{"compound": "clean Cu(111)", "system": "reaction HfCp(NMe2)3 → C11H22HfN3* + H* (by C-H scission; HfCp(NMe2)3 = (cyclopentadienyl)tris(dimethylamido)hafnium) at a full inhibitor layer of butanoic acid (bound by nPrCOOH → C4H7O2* + ½ H2; 6.1 per nm²), 10 Pa gas pressure, 1.48 nm² cell", "method": "transition-state theory on r²SCAN+rVV10", "remark": "not checked against measurements; a surface atom is drawn up, over an unknown barrier; from a constrained structure, not a true saddle; the inhibitors move aside, over an unknown barrier; with estimated vibrations", "Arrhenius activation energy of the reaction from the adsorbed state (250 °C) [eV]": 3.67, "log10 of the prefactor of the reaction from the adsorbed state in s⁻¹ (250 °C)": 12.7, "log10 of the rate constant of the reaction from the adsorbed state in s⁻¹ (250 °C)": -22.6, "log10 of the reaction probability per collision (250 °C)": -37.5}
{"compound": "disordered RuO2 layer on Ru(0001), with 3.8 OH per nm² (a model of ruthenium's native oxide), carrying the product of O-H* + RuO4 → O-RuO3(OH)*", "system": "H2 adsorbed, 10 Pa gas pressure, 1.57 nm² cell", "method": "transition-state theory on optB88-vdW//r²SCAN+rVV10", "remark": "not checked against measurements; its electronic state is in doubt; one patch of a glass that a learned potential made; the reference surface relaxed to a lower form", "log10 of the equilibrium fractional coverage by the intact molecule, ignoring reactions (250 °C)": -10.9}
{"compound": "clean Ru(0001)", "system": "reaction HfCp2Me2 → C12H15Hf* + H* (by C-H scission; HfCp2Me2 = bis(cyclopentadienyl)dimethylhafnium) at a full inhibitor layer of butanethiol (bound by BuSH → C4H9S* + ½ H2; 5.7 per nm²), less one molecule per cell,, slab cell with a surface area of 1.57 nm²", "method": "r²SCAN+rVV10", "remark": "not checked against measurements; the inhibitors move aside, over an unknown barrier", "reaction energy (from the separated reactants to the adsorbed products) [eV]": 0.32}
{"compound": "hydroxylated α-cristobalite SiO2(101) (4.9 single silanols/nm²)", "system": "reaction Ru(tmm)(CO)3 → Ru(tmm)(CO)2* + CO (Ru(tmm)(CO)3 = tricarbonyl(trimethylenemethane)ruthenium) at a full inhibitor layer of (dimethylamino)trimethylsilane (bound by SiMe3(NMe2) + H* → SiC3H9* + C2H7N; 2.5 per nm²), less one molecule per cell,, slab cell with a surface area of 1.63 nm²", "method": "r²SCAN+rVV10", "reacting Ru-O distance at the transition state [Å]": 2.61, "reacting Ru-C distance at the transition state [Å]": 2.84}
{"compound": "OH-terminated amorphous HfO2 (6.7 OH nm⁻²)", "system": "reaction O-H* + Hf(NMe2)4 → O-Hf(NMe2)3* + HNMe2 (Hf(NMe2)4 = tetrakis(dimethylamido)hafnium) at a full inhibitor layer of pyrrole (bound by pyrrole + OH* → C4H4N* + H2O; 3.3 per nm²), less one molecule per cell,, slab cell with a surface area of 1.19 nm²", "method": "optB88-vdW//r²SCAN+rVV10", "remark": "not checked against measurements; one patch of a glass that a learned potential made; the top may be a constrained point on the way into the layer", "activation barrier (from the adsorbed state) [eV]": 0.28}
{"compound": "amorphous WO3 with 4.1 OH per nm² (a model of tungsten's native oxide)", "system": "reaction O-H* + Mo(NMe2)4 → O-Mo(NMe2)3* + HNMe2 (Mo(NMe2)4 = tetrakis(dimethylamido)molybdenum), 1.46 nm² cell", "method": "optB88-vdW//r²SCAN+rVV10", "remark": "r2SCAN+rVV10 missed its lab check on barriers; a lower path may exist; one patch of a glass that a learned potential made", "activation barrier (from the adsorbed state) [eV]": 0.27, "transition-state energy (relative to the separated reactants) [eV]": -1.95}
{"compound": "Si0.5Ge0.5(100) terminated with OH on the Si atom and H on the Ge atom of every dimer, on alternate sides of the row", "system": "reaction Ge-H* + Ru(tmm)(CO)3 → Ge-Ru(CO)3(tmm·H)* (Ru(tmm)(CO)3 = tricarbonyl(trimethylenemethane)ruthenium) at a full inhibitor layer of (dimethylamino)trimethylsilane (bound by SiMe3(NMe2) + H* → SiC3H9* + C2H7N; 3.3 per nm²), less one molecule per cell,, 10 Pa gas pressure, 1.22 nm² cell", "method": "transition-state theory on HSE06-D3(BJ)//r²SCAN+rVV10", "remark": "not checked against measurements; from a constrained structure, not a true saddle; one random arrangement of the alloy; with estimated vibrations", "log10 of the rate constant of the reaction from the adsorbed state in s⁻¹ (250 °C)": 1.1}
{"compound": "(OH + H)/Si(100)-(2×1) (1 OH and 1 H per dimer, all OH on the same side of the row)", "system": "reaction O-H* + MoCl5 → O-MoCl4* + HCl at a full inhibitor layer of (dimethylamino)trimethylsilane (bound by SiMe3(NMe2) + H* → SiC3H9* + C2H7N; 3.4 per nm²), less one molecule per cell,, slab cell with a surface area of 1.18 nm²", "method": "r²SCAN+rVV10", "remark": "not checked against measurements; an electron may have moved between the precursor and the surface; its electronic state is in doubt", "activation barrier (from the adsorbed state) [eV]": 1.43}
{"compound": "amorphous Al2O3 with 7.2 OH per nm²", "system": "MoO2Cl2 adsorbed on a full inhibitor layer of octylphosphonic acid (bound by OctPO3H2 → OctPO3H2*; 4.5 per nm²), less one molecule per cell,, 1.11 nm² cell", "method": "transition-state theory on optB88-vdW//r²SCAN+rVV10", "remark": "not checked against measurements; one patch of a glass that a learned potential made; the reference layer relaxed to a lower form; the slab has a lower form; with estimated vibrations", "Arrhenius activation energy of molecular desorption (400 °C) [eV]": 0.84, "log10 of the rate constant of molecular desorption in s⁻¹ (250 °C)": 9.2, "log10 of the rate constant of molecular desorption in s⁻¹ (400 °C)": 11.0, "log10 of the rate constant of molecular desorption in s⁻¹ (550 °C)": 12.2}
{"compound": "pristine TiN(100)", "system": "reaction [C4H9S]* + LaCp3 → C5H5* + [C4H9S]La(C5H5)2 (LaCp3 = tris(cyclopentadienyl)lanthanum) at a full inhibitor layer of butanethiol (bound by BuSH → C4H9S* + ½ H2; 5.6 per nm²), less one molecule per cell,, slab cell with a surface area of 1.78 nm²", "method": "optB88-vdW//r²SCAN+rVV10", "remark": "not checked against measurements; from a constrained structure, not a true saddle; the reference layer relaxed to a lower form; the top may be a constrained point on the way into the layer", "transition-state energy (relative to the separated reactants) [eV]": 0.91}
{"compound": "(0001) surface of wurtzite CoO bearing 5.7 bridging OH groups per square nanometre, representing cobalt native oxide", "system": "bis(tert-butylimido)bis(dimethylamido)molybdenum adsorbed, slab cell with a surface area of 1.40 nm²", "method": "rev-vdW-DF2//r²SCAN+rVV10", "remark": "not checked against measurements; this method nearly closes the oxide's gap", "molecular adsorption energy (negative if bound) [eV]": -1.42}
{"compound": "hydroxylated rutile SnO2(110), with 4.7 terminal OH and 4.7 bridging OH per nm²", "system": "reaction O-[C3H9Si]* + Ru(EtCp)2 → O-Ru(EtCp)* + [C3H9Si]EtCp (Ru(EtCp)2 = bis(ethylcyclopentadienyl)ruthenium) at a full inhibitor layer of (dimethylamino)trimethylsilane (bound by SiMe3(NMe2) + H* → SiC3H9* + C2H7N; 2.3 per nm²), 10 Pa gas pressure, 1.29 nm² cell", "method": "transition-state theory on optB88-vdW//r²SCAN+rVV10", "remark": "not checked against measurements; from a constrained structure, not a true saddle; sensitive to the slab's thickness; with estimated vibrations", "log10 of the rate constant of the reaction from the adsorbed state in s⁻¹ (250 °C)": -38.9}
{"compound": "bare W(110)", "system": "reaction HfI4 → HfI3* + I* at a full inhibitor layer of aniline (bound by aniline → C6H6N* + ½ H2; 2.7 per nm²), less one molecule per cell,, 1.48 nm² cell", "method": "r²SCAN+rVV10", "remark": "not checked against measurements; other bonds change too", "reaction energy (from the separated reactants to the adsorbed products) [eV]": -3.55}
{"compound": "amorphous Ta2O5 with 4.7 OH per nm², carrying the product of O-H* + MoCp2H2 → O-MoH(C5H5)2* + H2", "system": "reaction MoH(C5H5)2* + H2 → MoH2(C5H5)2* + H* (with that H on an atom that held the fragment, and then MoC10H12 leaves to the gas), 1.27 nm² cell, gas at 10 Pa", "method": "transition-state theory on optB88-vdW//r²SCAN+rVV10", "remark": "not checked against measurements; a lower path may exist; an upper limit; one patch of a glass that a learned potential made; the precursor's own reaction is doubtful; the slab has a lower form", "log10 of the net rate per site in s⁻¹, ignoring competing reactions (150 °C)": -9.3, "log10 of the net rate per site in s⁻¹, ignoring competing reactions (250 °C)": -6.9, "log10 of the net rate per site in s⁻¹, ignoring competing reactions (350 °C)": -5.1, "log10 of the net rate per site in s⁻¹, ignoring competing reactions (450 °C)": -3.9}
{"compound": "bare Mo(110) versus α-cristobalite SiO2(101) with 4.9 OCH3 per nm²", "system": "initial uptake of Mo(CO)6 with no inhibitor, precursor pressure of 10 Pa", "method": "transition-state theory on r²SCAN+rVV10 (no better than guessing on published processes)", "remark": "this method missed its lab check on sticking probabilities; first steps on ideal surfaces, not a film's selectivity; this approach missed its lab check on selectivity; uptake on Mo(110) may be too high; uptake on methoxylated cristobalite may be too low", "log10 of the uptake rate on Mo(110) over that on methoxylated cristobalite (150 °C)": 15.0, "log10 of the uptake rate on Mo(110) over that on methoxylated cristobalite (250 °C)": 12.9, "log10 of the uptake rate on Mo(110) over that on methoxylated cristobalite (350 °C)": 11.5}
{"compound": "clean Pt(111)", "system": "reaction Hf(NMe2)4 → Hf(NMe2)3* + NMe2* (Hf(NMe2)4 = tetrakis(dimethylamido)hafnium) at a full inhibitor layer of pyridine (bound by pyridine → C5H4N* + ½ H2; 4.2 per nm²), less one molecule per cell,, slab cell with a surface area of 1.67 nm²", "method": "optB88-vdW//r²SCAN+rVV10", "remark": "not checked against measurements; from a constrained structure, not a true saddle", "transition-state energy (relative to the separated reactants) [eV]": 1.52, "activation barrier (from the adsorbed state) [eV]": 2.59, "shift of the transition-state energy by the inhibitor (inhibited less uninhibited surface, each at its best site) [eV]": 4.18}
{"compound": "amorphous Si3N4 with 4.3 NH2 and 4.3 NH per nm²", "system": "reaction C2H2N3* + H2O → triazole + OH* at a full inhibitor layer of 1,2,4-triazole (bound by triazole + NH2* → C2H2N3* + NH3; 3.4 per nm²), 1.16 nm² cell", "method": "rev-vdW-DF2//r²SCAN+rVV10", "remark": "r2SCAN+rVV10 missed its lab check on layers' densities and losses; its edge-sharing tetrahedra may be unusually reactive; one patch of a glass that a learned potential made; the slab has a lower form", "reaction energy (from the separated reactants to the adsorbed products) [eV]": -1.24, "reaction energy (from the separated reactants to the separated products) [eV]": -0.27, "desorption energy of the gaseous product [eV]": 0.97}
{"compound": "clean tungsten-terminated WC(0001)", "system": "Mo(CO)6 adsorbed, slab cell with a surface area of 0.88 nm²", "method": "rev-vdW-DF2//r²SCAN+rVV10", "remark": "not checked against measurements", "molecular adsorption energy (negative if bound) [eV]": -4.65}
{"compound": "clean NiSi(010) (Pnma setting, b the shortest axis)", "system": "reaction Ru(dmbd)(CO)3 → C9H9O3Ru* + H* (by C-H scission; Ru(dmbd)(CO)3 = tricarbonyl(2,3-dimethylbutadiene)ruthenium), 10 Pa gas pressure, 1.13 nm² cell", "method": "transition-state theory on r²SCAN+rVV10", "remark": "this method missed its lab check on sticking probabilities; a lower path may exist; a lower, reacted state exists; the slab has a lower form", "log10 of the reverse rate constant in s⁻¹ (250 °C)": 3.4, "log10 of the reaction probability per collision (250 °C)": 0.0}
{"compound": "monoclinic ZrO2(-111), hydroxylated (4.5 bridging OH per nm²)", "system": "reaction Zr(NMe2)4 → Zr(NMe2)3* + NMe2* (Zr(NMe2)4 = tetrakis(dimethylamido)zirconium) at a full inhibitor layer of butanethiol (bound by BuSH + OH* → C4H9S* + H2O; 3.0 per nm²), less one molecule per cell,, slab cell with a surface area of 1.33 nm²", "method": "optB88-vdW//r²SCAN+rVV10", "remark": "not checked against measurements; in the adsorbed product the ligand only bridges to the surface", "reaction energy (from the separated reactants to the adsorbed products) [eV]": -1.98}